Computed values

compound, space group, method, result
URh6Pb, "P4/mmm, no. 123", r2SCAN, lead electric field gradient (Vzz) 6.50 ×10²¹ V/m²; asymmetry parameter of the electric field gradient at Pb 0.00
MgNi3Ga2, "P6_3/mmc, no. 194", r2SCAN, avg. Bader charge (Mg) 1.61 e; avg. Bader charge (Ni) -0.60 e; avg. Bader charge (Ga) 0.10 e
ScZrAu2Ga2, "P-6m2, no. 187", r2SCAN, L* 76; a* value 1; CIELAB yellow-blue coordinate b* 5; CIELAB chroma 5
NaIn2TiBr6, "P-1, no. 2", HSE06, largest magnitude of the magnetisation integrated over one Ti-centred atomic sphere 0.86 μ_B